Simulation summary

We ran CCSD(T)//ωB97X-D3(BJ) on the gas-phase EI fragmentation TaO₂H + e⁻ → [TaO₂]⁺ + H + 2e⁻ (remark: not checked against measurements) and found that its thermochemical threshold E_th(0 K) is 11.58 eV.